Simulation summary

When the reaction Ru(tmm)(CO)3 → Ru(tmm)(CO)2* + CO* (Ru(tmm)(CO)3 = tricarbonyl(trimethylenemethane)ruthenium) at a full inhibitor layer of (dimethylamino)dimethyl(octyl)silane (bound by SiMe2(nOct)(NMe2) → SiC12H28N* + ½ H2; 1.1 per nm²) on pristine (100) surface of TiN (in-plane cell area 1.78 nm²) is calculated with optB88-vdW//r2SCAN+rVV10 (remark: not checked against measurements; other bonds change too), the reaction energy with the products still adsorbed, referenced to the separated reactants is -0.60 eV.
When the reaction O-H* + Hf(MeCp)2Me2 → O-Hf(MeCp)2Me* + CH4 (Hf(MeCp)2Me2 = dimethylbis(methylcyclopentadienyl)hafnium) at a full inhibitor layer of acetylacetone (enol) (bound by Hacac + OH* → C5H7O2* + H2O; 3.3 per nm²), less one molecule per cell, on amorphous HfO2 with 6.7 OH per nm² (1.19 nm² cell) is calculated with r2SCAN+rVV10 (remark: not checked against measurements; a surface atom is drawn up, over an unknown barrier; one patch of a glass that a learned potential made), the reaction energy with the products still adsorbed, referenced to the separated reactants is -1.00 eV and the reaction energy including product desorption, relative to the separated reactants is -0.88 eV.
When the reaction Si-H* + SiCl4 → Si-Cl* + SiHCl3 on (2×1)-reconstructed Si0.5Ge0.5(100) with each dimer atom capped by one H (in-plane cell area 1.22 nm²) is calculated with rev-vdW-DF2//r2SCAN+rVV10 (remark: not checked against measurements; one random arrangement of the alloy), the reaction energy with the products still adsorbed, referenced to the separated reactants is -0.43 eV, the reaction energy including product desorption, relative to the separated reactants is -0.13 eV and the E_des of the gaseous product is 0.30 eV.
We ran rev-vdW-DF2//r2SCAN+rVV10 on the reaction Ru(EtCp)2 → Ru(EtCp)* + EtCp* (Ru(EtCp)2 = bis(ethylcyclopentadienyl)ruthenium) on disordered RuO2 on Ru(0001) with an OH density of 3.8 nm⁻² (ruthenium native-oxide model) (in-plane cell area 1.57 nm²) (remark: not checked against measurements; its electronic state is in doubt; one patch of a glass that a learned potential made) and found that its reaction energy with the products still adsorbed, referenced to the separated reactants is 0.72 eV.